Simulation summary

## GaSb-I, Be(Ga)-H(i)
DFT (r2SCAN) results
remark: at or just beyond a band edge in HSE06
(0/2−) thermodynamic transition level above the valence band edge: 0.66 eV